Ga2MoTi2 (C2/m, no. 12) | GGA-PBEsol | bulk modulus: 143 GPa
PtBaTe (P63/mmc, no. 194) | PET-OMAD-S (machine-learned potential) | lowest optical phonon at the zone centre (negative if imaginary): 46.40 cm⁻¹